Simulation summary

## α-cristobalite SiO2(101) with 4.9 F per nm², band of the Si-F stretch of F bonded to Si (mixed with the motion of the slab's own bonds; 8 modes per cell), 1.6 nm² cell
rev-vdW-DF2 results
mean length of the stretching bonds: 1.586 Å

## Ru(0001) (clean), band of the C-C stretch of CH bonded to two C and Ru (mixed with the bend of CH bonded to two C and Ru; the highest in wavenumber of 4 such; 2 modes per cell) at the reacting site after the step aniline → NHPh* + H* (aniline dissociates at a bond to H), in-plane cell area of 1.0 nm²
PBEsol results
remark: the product may have lower forms
mean length of the stretching bonds: 1.446 Å

## β-Si₃N₄(0001) with 6.0 NH₂/nm² and 6.0 NH/nm², band of the symmetric N-H stretch of weakly hydrogen-bonded NH2 bonded to Si (3 modes per cell) at the reacting site before the step N-H* + HfCp(NMe2)3 → N-Hf(C5H5)(NMe2)2* + HNMe2, in-plane cell area of 1.5 nm²
rev-vdW-DF2 results
mean length of the stretching bonds: 1.021 Å

## bare AlN(10-10), band of the antisymmetric C-H stretch of CH3 bonded to Al and Si (one mode per cell) at the reacting site after the step SiMe3(NMe2) → SiMe3* + NMe2*, in-plane cell area of 0.9 nm²
PBEsol results
remark: the product may have lower forms
mean length of the stretching bonds: 1.115 Å

## Si(100)-(2×1), with one H on each dimer atom, band of the Si-H stretch of SiH bonded to three Si (one mode per cell) at the reacting site before the step Si-H* + Si(nPr)(OMe)3 → Si-Si(nPr)(OMe)2* + MeOH, 1.2 nm² cell
rev-vdW-DF2 results
mean length of the stretching bonds: 1.505 Å

## Ge(100)-(2×1) surface made up of H–Ge–Ge–SH dimers with all SH groups on one side of the row, band of the S-H stretch of SH bonded to Ge (4 modes per cell), in-plane cell area of 1.3 nm²
rev-vdW-DF2 results
mean length of the stretching bonds: 1.362 Å

## hydroxylated alpha-Al₂O₃ (0001) carrying 15.3 × 10¹⁴ bridging OH/cm², band of the O-H stretch of hydrogen-bonded OH bonded to two Al (one mode per cell) at the reacting site before the step O-H* + Hf(OMe)4 → O-Hf(OMe)3* + MeOH, in-plane cell area of 1.4 nm²
r²SCAN+rVV10 results
mean length of the stretching bonds: 0.973 Å
Cartesian force constant between the bond's two atoms (along the bond): 43.7 eV/Å²
hydrogen-bond length from H to O: 2.08 Å

## fluorinated rutile TiO2(110), with 5.2 terminal F and 5.2 bridging F per nm², band of the Ti-F stretch of F bonded to Ti (mixed with the motion of the slab's own bonds; one mode per cell), in-plane cell area of 1.1 nm²
r²SCAN+rVV10 results
remark: one of several forms of this termination
mean length of the stretching bonds: 1.754 Å
Cartesian force constant between the bond's two atoms (along the bond): 23.6 eV/Å²
share of the named motion in the band: 77 %

## hydroxylated (001) surface of monoclinic HfO₂ with 7.6 bridging OH groups per nm², band of the O-H stretch of OH bonded to two Hf (one mode per cell) at the reacting site after the step O-H* + HfCl4 → O-HfCl3* + HCl, in-plane cell area of 1.1 nm²
PBEsol results
remark: the product may have lower forms
mean length of the stretching bonds: 0.970 Å

## Si0.5Ge0.5(100), with OH on each dimer's Si and H on its Ge, on alternate sides of the row, band of the Ge-H stretch of GeH bonded to Ge and two Si (mixed with the Ge-H stretch of GeH bonded to two Ge and Si; 2 modes per cell), in-plane cell area of 1.2 nm²
rev-vdW-DF2 results
remark: one random arrangement of the alloy
mean length of the stretching bonds: 1.558 Å

## ZB ZnS(110) at a coverage of 1 H₂S per top-layer Zn (2/3 as H₂S*, 1/3 as SH* + H*), band of the S-H stretch of SH2 bonded to Zn (the 3rd highest in wavenumber of 6 such; one mode per cell), in-plane cell area of 1.2 nm²
PBEsol results
mean length of the stretching bonds: 1.397 Å